We ran r²SCAN+rVV10 on Ge4TeSe3 (Pm-3m) (remark: doubtful: the cell and its end members may not have kept one structure) and found that its mixing energy relative to GeTe and GeSe in the Fm-3m structure is 27.75 meV per atom.

We ran SCAN on Ge4Te3Se (#221) (remark: doubtful: it includes the strain energy of another functional's geometry) and found that its mixing energy relative to GeTe and GeSe in the Fm-3m structure is 22.25 meV per atom.